Calculated properties

Calculations on a slab cut parallel to the (100) plane of LaPtAuAl₂ (~9 Å thick, indexed on the ordered crystal's axes, outermost Al replaced by Cd) with HSE06 yield a density of states within about 0.2 eV of the Fermi energy of 0.503 states/eV per atom.